We ran DFT (LDA) on the Lu-Pt-Cu compound LuPtCu4 in F-43m, #216 and found that its energy of formation is -0.45 eV/atom.